First-principles data

[PBEsol] ordered Zn0.125Cd0.875Te (P3m1, trigonal): average electron effective mass = 0.06 mₑ
[PBEsol] ZnGeSn2O6 (R3): average electron effective mass = 1.23 mₑ